First-principles data

formula, case, theory, remark, result
6-cation-layer brookite TiO₂(010) slab in vacuum, "indexed on a 9.2 × 5.4 × 5.1 Å cell, with 5 H2O taken up on each face per 47 Å² cell", r²SCAN+rVV10, not checked against measurements, "eff. coordination no., cation layer 1 from the surface, avg. of both faces 5.6; eff. coordination no., cation layer 2 from the surface, avg. of both faces 5.8; eff. coordination no., cation layer 3 from the surface, avg. of both faces 5.8"
a free-standing (211) film of 5 cation layers cut from antipolar orthorhombic (Pbca) Hf0.5Zr0.5O2, "indexed on a 10.0 × 5.2 × 5.1 Å cell, Hf and Zr in alternate planes, at +1.5% biaxial strain, bare", r²SCAN+rVV10, not checked against measurements; it may have no barrier to the lower form; only metastable, "effective co-ordination number of cation layer 1, counting inwards from the face whose vacuum level is higher 5.6; effective co-ordination number of cation layer 2, counting inwards from the face whose vacuum level is higher 6.8; effective co-ordination number of cation layer 3, counting inwards from the face whose vacuum level is higher 6.8; effective co-ordination number of cation layer 4, counting inwards from the face whose vacuum level is higher 6.8; effective co-ordination number of cation layer 5, counting inwards from the face whose vacuum level is higher 5.6"